First-principles data

At the DFT-r2SCAN level, ilmenite-type LiTaO$_3$ (R$\bar{3}$) shows a B$_0$ of 93 GPa. When LiTaO3 (trigonal, R3c) is measured, the bulk modulus is 126.36 GPa (298 K, adiabatic, Hill average of single-crystal elastic constants). According to DFT-r2SCAN, YSc$_3$Rh$_4$ (R$\bar{3}$m) has a B$_0$ of 139 GPa. At the DFT-r2SCAN level, MoNi$_2$Si$_2$ (P4/mbm) shows a B$_0$ of 233 GPa. According to r2SCAN+rVV10, C$_{14}$H$_{12}$BrNO (P$\bar{1}$) has a B$_0$ of 13 GPa. At the DFT-r2SCAN level, Zr$_2$BiP (P6$_3$/mmc) shows a B$_0$ of 113 GPa. According to r2SCAN+rVV10, Sr$_2$AlSbTe$_5$ (Cmc2$_1$) has a B$_0$ of 36 GPa. According to DFT-r2SCAN, Cu$_9$Zn$_2$Ga (P4/mmm) has a B$_0$ of 149 GPa. At the DFT-r2SCAN level, Sr2(CN2)Cl2 (C2/m) shows a B$_0$ of 46 GPa. At the DFT-r2SCAN level, HfCuSi (I4/mmm) shows a B$_0$ of 160 GPa. According to r2SCAN+U, KCoPO$_4$·H$_2$O (Pc) has a B$_0$ of 53 GPa. According to DFT-r2SCAN, TiMo$_2$Ga (Ama2) has a B$_0$ of 197 GPa. At the DFT-r2SCAN level, Ti$_2$Mn$_3$Fe (R$\bar{3}$m) shows a B$_0$ of 144 GPa.